* Ba2As (I4/mmm), (100) face, film thickness 7.4 Å: HSEsol work function Φ 2.5 eV